amorphous-phase SiO2, reaction Si-O + HCl → Si-Cl + H-O of one molecule with one Si-O bond, at one 1.63 Å bond picked for a low transition state, with the attacked Si bonded to 4 O, and the leaving O to 2 Si at an angle of 122° to the bond by PBE0-D3(BJ) on r2SCAN+rVV10 geometries (remark: the same calculation in r2SCAN+rVV10 missed its lab check on reaction energies; a learned potential made the glass) → reaction energy relative to the gas-phase molecule and the pristine glass (negative = exothermic) 0.40 eV
clean (0001) surface of ruthenium, reaction [C4H9S]* + HfI4 → I* + [C4H9S]HfI3 at a full inhibitor layer of butanethiol (bound by BuSH → C4H9S* + ½ H2; 5.7 per nm²), 1.57 nm² cell by optB88-vdW//r2SCAN+rVV10 (remark: not checked against measurements) → ΔE_rxn (separated reactants → adsorbed products) -0.56 eV
reaction Mo(acac)* → Mo* + acac* on Mo(321), acac: acetylacetonate by RPBE//rev-vdW-DF2 (remark: this method puts whole depositions too far uphill) → reaction energy relative to isolated adsorbed species, without coadsorbate interactions -0.22 eV
surface reaction CNH_ads → NH_ads + C_ads over Ir(111) by RPBE//rev-vdW-DF2 (remark: not checked against measurements) → reaction energy relative to isolated adsorbed species, without coadsorbate interactions 0.11 eV
Al(CH3)Cl_ads → Al(CH3)_ads + Cl_ads on aluminum-terminated theta-phase CuAl2(001) by RPBE//rev-vdW-DF2 (remark: this method puts whole depositions too far uphill) → reaction energy relative to isolated adsorbed species, without coadsorbate interactions 0.20 eV
MgO(100) (clean surface), etch step F2(g) → F (on 1 Mg and 1 O) + F (on 1 Mg) (F2 breaking its F-F bond), 1.41 nm² cell by r2SCAN+rVV10 (remark: not checked against measurements) → reaction energy ΔEr (product relative to isolated reactants) -1.54 eV
SiH3N(CH3)2(ads) → N(CH3)2(ads) + SiH3(ads) on Si-terminated t-MoSi2(112) by r2SCAN+rVV10//rev-vdW-DF2 (remark: not checked against measurements) → reaction energy relative to isolated adsorbed species, without coadsorbate interactions -0.54 eV
W(110) with a terrace Cl coverage of 0.9 nm⁻², etch step *W + *Cl → WCl(g) (the W is an adatom, and takes Cl from the terrace), 1.13 nm² cell by RPBE//r2SCAN+rVV10 (remark: not checked against measurements) → reaction energy with the products still adsorbed 0.20 eV, reaction energy to the most stable adsorbed product state found -0.30 eV
LaF3(0001), ligand transfer F* + SiCl4 → Cl* + SiFCl3, which hands Cl to a top La atom (originally bonded to 9 F; already with 1 Cl in place of as many F), 1.33 nm² cell by RPBE//r2SCAN+rVV10 (remark: not checked against measurements; other bonds change too) → energy of the separated products relative to the separated reactants -0.32 eV, energy of the adsorbed product state with respect to the separated reactants -0.07 eV, energy change on desorption of the gaseous product -0.25 eV
bond-breaking step that turns adsorbed SiCl2CH3 into adsorbed SiClCH3 plus chlorine adatom on Ni/Si-terminated NiSi(111) by RPBE//rev-vdW-DF2 (remark: not checked against measurements) → reaction energy relative to isolated adsorbed species, without coadsorbate interactions -0.49 eV
reaction H2* + Cl* → HCl* + H* on Si-terminated CoSi2(111) by rev-vdW-DF2 (remark: not checked against measurements) → reaction energy relative to isolated adsorbed species, without coadsorbate interactions 0.42 eV
Si0.5Ge0.5(100)-2×1 with one H saturating the dangling bond of each dimer atom, etch step (*Si)SiF3 + HF(g) → *SiH + SiF4(g) (HF breaking the last Si-Si back bond; once the site has reacted with 2 HF), at the Si that starts bonded to F at 1.58, F at 1.59, F at 1.59 and Si at 2.33 Å, whose 2.33 Å bond breaks, 1.22 nm² cell by RPBE//r2SCAN+rVV10 (remark: not checked against measurements; may include the relief of strain in an etched pit; one random arrangement of the alloy) → E_rxn (non-interacting products minus non-interacting reactants) -1.73 eV, energy change on forming the adsorbed products from the separated reactants -1.55 eV, E_des of the gaseous product -0.17 eV
the reaction cyclo[C(CH2)CHCHCHCH]* → cyclo[C(CH2)CCHCHCH]* + H* on Pt(111) by r2SCAN+rVV10//rev-vdW-DF2 (remark: not checked against measurements) → reaction energy relative to isolated adsorbed species, without coadsorbate interactions 0.72 eV
the reaction CCCCC* → CCC* + C2* on Rh(111) by optB88-vdW//rev-vdW-DF2 (remark: not checked against measurements) → reaction energy relative to isolated adsorbed species, without coadsorbate interactions 0.23 eV
dissociation of adsorbed CH2OH into adsorbed CH2 and OH on Si-terminated C49 TiSi2(021) (lattice parameters a < c < b) by r2SCAN+rVV10//rev-vdW-DF2 (remark: not checked against measurements) → reaction energy relative to isolated adsorbed species, without coadsorbate interactions -1.33 eV
bond-breaking step that turns adsorbed CHNH into adsorbed HCN plus hydrogen adatom on Co/Si-terminated CoSi(100) by r2SCAN+rVV10//rev-vdW-DF2 (remark: not checked against measurements; the slab's lower magnetic state isn't used) → reaction energy relative to isolated adsorbed species, without coadsorbate interactions 0.51 eV
TiN(111) covered by a complete O layer continuing the N sublattice, with H on one third of the O atoms, reaction O-H* + MoCl5 → O-MoCl4* + HCl, 0.93 nm² cell by rev-vdW-DF2//r2SCAN+rVV10 (remark: not checked against measurements) → ΔE_rxn (separated reactants → adsorbed products) -0.79 eV, reaction energy to the fully separated products, referenced to the separated reactants -0.74 eV, gaseous product desorption energy 0.05 eV
amorphous MoO3 with 4.1 OH per nm² (a model of molybdenum's native oxide), reaction O-[C6H11]* + MoCl5 → O-MoCl4* + [C6H11]Cl at a full inhibitor layer of 3-hexyne (bound by hexyne + H* → C6H11*; 2.7 per nm²), 1.46 nm² cell by optB88-vdW//r2SCAN+rVV10 (remark: not checked against measurements; one patch of a glass that a learned potential made) → ΔE_rxn (separated reactants → adsorbed products) -0.59 eV, reaction energy to the fully separated products, referenced to the separated reactants 0.25 eV